DFT results

Compound, Symmetry, Functional, Remark, Result
CaZnInBr5, #15, r2SCAN+rVV10, -, DOS-weighted average of E − E_VBM over occupied Br 4p states -2.17 eV
Am2(C2O4)3·6H2O, #2, r2SCAN+rVV10, -, depth of the opposite-spin VBM below the overall VBM 1.62 eV; energy of the other spin channel's band edge above the conduction band minimum 1.40 eV
RbH2PO3Se, #8, hybrid DFT (HSE06), -, computed minimum vertical gap between the valence and conduction bands 5.17 eV; computed E_g (with SOC) 5.00 eV; computed minimum direct band gap with spin-orbit coupling 5.05 eV
Na2MgHfSe4, #10, DFT (r2SCAN), -, E_hull 10 meV atom⁻¹; E_coh 4.05 eV/atom; calculated density 5.13 g/cm³; ΔH_f (incl. SOC) -1.508 eV/atom
Hg2W2O7, #13, DFT (r2SCAN), -, average Bader volume of Hg 24.9 Å3; average Bader volume of W 9.1 Å3; average Bader volume of O 14.1 Å3
Pb2U3S8, C2/m, hybrid DFT (HSE06), -, computed minimum vertical gap between the valence and conduction bands 2.09 eV
Cs2Sc2NpS6, C2/m, r2SCAN+rVV10, -, electron mass parallel to the a-axis 2.6 m_0; m_e*[010] 3.8 m_0
Nb4AuB2S, #187, DFT (r2SCAN), -, EFG tensor eigenvalue V_zz for B 0.03 ×10²¹ V/m²; EFG tensor eigenvalue V_zz for S 1.80 ×10²¹ V/m²; quadrupole asymmetry parameter for sulfur 0.00; S NQCC (absolute value) 3.01 MHz; highest-frequency S NQR line 1.51 MHz
C12H12BBrCdN8, #85, r2SCAN+rVV10, -, hole effective mass in the ab plane 32 m_0; hole effective mass along the c axis 2.8 m_0
CsCuF3, #140, DFT (r2SCAN), -, m_n* parallel to the (001) plane 9.4 m_0; electron effective mass along c 1.7 m_0
Pb2Cu3Cl8, #12, r2SCAN+rVV10, -, net magnetic moment μ 0.08 μB/atom
BaIr2Sn2, P4/nmm, DFT (r2SCAN), -, Ba-5d N(E_F) per eV per Ba atom 0.45; Ir-5d N(E_F) per eV per Ir atom 0.50; Sn-5s N(E_F) per eV per Sn atom 0.057; Sn-5p N(E_F) per eV per Sn atom 0.43
NiPdB, #43, DFT (r2SCAN), -, volume-normalised absorption cross-section of a small spherical particle in water over 400–700 nm 17 μm²/μm³; volume-normalised absorption cross-section of a small spherical particle in water over 700–1350 nm 5.4 μm²/μm³
Ga2PoSe2, #109, r2SCAN with spin–orbit coupling, -, valence-band spin-splitting energy 5 meV; valence-band spin-splitting constant 0.27 eV Å; conduction-band spin splitting 37 meV; CB spin-splitting coefficient α 0.68 eV Å
Mg3Pd2Sn, Cmmm, DFT (r2SCAN), -, volume-normalised absorption cross-section of a small spherical particle in water over 400–700 nm 15 μm²/μm³; volume-normalised absorption cross-section of a small spherical particle in water over 700–1350 nm 5.2 μm²/μm³
C12H21F2NO3S, #4, r2SCAN+rVV10, -, effective mass of holes in the b direction 13 m_0
CsCaIrCl6, #149, r2SCAN+rVV10, -, m_n* parallel to the (001) plane 7.4 m_0; electron effective mass along c 5.8 m_0
Ca2LaScS4, #10, DFT (r2SCAN), -, average Bader volume of Ca 13.3 Å3; average Bader volume of La 21.3 Å3; average Bader volume of Sc 12.1 Å3; average Bader volume of S 29.6 Å3
CsHg2Cl4, #2, r2SCAN+rVV10, -, E_hull 58 meV atom⁻¹; E_coh 2.30 eV/atom; calculated density 5.29 g/cm³; ΔH_f (incl. SOC) -1.222 eV/atom
Hf4PdC2, #63, DFT (r2SCAN), -, "ħω_p (intraband, unscreened) 3.36 eV; minimum principal-axis bare plasma energy ħω_p,min 1.84 eV; lowest plasmon energy 16.43 eV; −ε_1/ε_2 at 633 nm 0.08; solar energy absorption of an opaque layer 47 %; luminous transmittance T_lum for a 10 nm thin film 37 %"
Mg2CrTa2O8, #2, r2SCAN+U, -, electron DOS mass m_de 7.2 m_0; effective density of states at the conduction band edge at 300 K 4.9e+20 cm^-3; gap to the next-higher conduction band in the same spin channel 0.30 eV; valence-band density-of-states effective mass 23 m_0; hole effective density of states (Nv) at 300 K 2.8e+21 cm^-3; energy separation to the next valence band of the same spin 0.97 eV
NbNiAl, Imma, DFT (r2SCAN), "metallic, and in good metals electrons carry most of the heat", bulk/shear modulus ratio 1.56; P-wave velocity V_P 7.03 km s⁻¹; shear-wave speed c_s 4.14 km s⁻¹; mean acoustic wave velocity 4.58 km s⁻¹; T_Debye 566 K; minimum lattice contribution to the thermal conductivity 1.5 W/m-K
Hf7TiO16, #2, DFT (r2SCAN), -, electron DOS mass m_de 17 m_0; effective density of states at the conduction band edge at 300 K 1.8e+21 cm^-3; energy separation to the next conduction band 0.02 eV; hole effective mass m_p* 2.6 m_0; valence-band density-of-states effective mass 3.9 m_0; hole effective density of states (Nv) at 300 K 1.9e+20 cm^-3
TaNi2TeSe, #62, r2SCAN+rVV10, -, "ħω_p (intraband, unscreened) 2.83 eV; minimum principal-axis bare plasma energy ħω_p,min 0.59 eV; lowest plasmon energy 19.54 eV; solar energy absorption of an opaque layer 54 %; luminous transmittance T_lum for a 10 nm thin film 31 %; hyperbolic spectral bandwidth Δ(ħω) 0.13 eV"